We ran PET-OMat-S (machine-learned potential) on Y2CrFe3Co2C2 [Fmmm] and found that its Hill shear modulus is 77.85 GPa, its Hill Young's modulus E_H is 199.2 GPa, its highest Γ-point phonon frequency of the simulation cell is 573.1 cm⁻¹, its energy of mixing ΔE_mix (reference states: YFe2CoC and YCr2CoC, both in space group P4/mmm) is 2.881 meV per atom, its Poisson's ratio (Voigt–Reuss–Hill average) is 0.279 and its longitudinal wave velocity of the polycrystalline aggregate is 5.928 km/s.
When CsClF6 [R-3] is calculated with DFT-HSE06, the formation enthalpy is -1.09 eV atom⁻¹.
When PdAuSnSb [P3m1, no. 156] is calculated with DFT (LDA), the DOS within ~0.2 eV of E_F is 0.404 states/eV per atom and the mean Fermi speed is 8.607 10⁵ m/s.
When a 2D sheet of HBiSe2O6 [Cmc21, no. 36] (3L) is calculated with HSE12 (remark: doubtful), the ionisation energy is 6.18 eV.
When the (110) V2Fe3Al surface [P4/mmm, no. 123] (8.0 Å thick layer) is calculated with DFT-r2SCAN (remark: doubtful), the DOS within ~0.2 eV of E_F is 0.787 states/eV per atom, the spin polarization around the Fermi energy is -20.74 % and the highest spin moment of any atom is 2.623 μ_B.
When Y3RuAl3Sn2 [P-62m, no. 189] is calculated with PET-MAD-S 1.6 (machine-learned potential), the formation enthalpy is -0.76 eV atom⁻¹.
We ran DFT-r2SCAN on a Re atom occupying a Mo lattice site (ReMo) (site 6 of 7) in Nb3Mo13 [Amm2, no. 38] (1 in every 26 substituted) and found that its ΔE_sub is -0.14 eV.
When the (11-20) Hf2ZrSiC4 surface [P3m1, no. 156] (5.2 Å thick layer) is calculated with r²SCAN+SOC (remark: doubtful: it includes the strain energy of another functional's geometry), the surface energy is 1.93 J/m².